DFT-r2SCAN predicts that VMgBr6 in R-3 has an a-axis length of 6.466 Å, a c lattice constant of 17.50 Å, a D_calc of 4.362 g cm⁻³, a mean nearest-neighbour (NN) spacing of 2.516 Å, a minimum distance from Mg to its nearest neighbors of 2.677 Å and a distance from Mg to its farthest first-shell neighbor of 2.677 Å. r2SCAN+rVV10 gives Al6Ga2Ir in P-62m a calculated bandgap of 0.0 eV. DFT-r2SCAN predicts that TaHf2ZrSi4 in Pmmm has a D_calc of 8.964 g cm⁻³, a mean nearest-neighbour (NN) spacing of 2.669 Å, an a-axis length of 3.805 Å, a b lattice parameter of 4.796 Å, a c lattice constant of 7.527 Å and an average Zr-site bond length (4 nearest neighbors) of 2.677 Å. vdW-DF-C09 predicts that MoAg2Br6 in R-3 (remark: doubtful: it includes the strain energy of another functional's geometry) has a formation energy of -0.8 eV/atom. SevenNet-l3i5 (machine-learned potential) predicts that Ti8Co6PdPt in P2/m has an arithmetic mean of the Voigt and Reuss shear moduli of 27.40 GPa, a Hill-averaged Young's modulus of 77.53 GPa, a Poisson's ratio (Voigt–Reuss–Hill average) of 0.415, a longitudinal acoustic velocity (polycrystalline average) of 4.930 km s⁻¹, an aggregate shear-wave velocity VS of 1.883 km s⁻¹ and an elastic Debye temperature θD of 264.2 K. PET-MAD-S 1.6 (machine-learned potential) predicts that HgAg2SiSTe3 in Cm has a V/N of 29 Å3/atom. OFR2 predicts that 15R-carborundum has an electron effective mass of 0.35 m₀. When SiC (R3m) is measured, the electron mass is 1 m_e (15R). vdW-DF2 gives trigonal elemental selenium in P3_121 (+3% axial strain in the [11-20] direction) an electron effective mass of 0.21 m₀.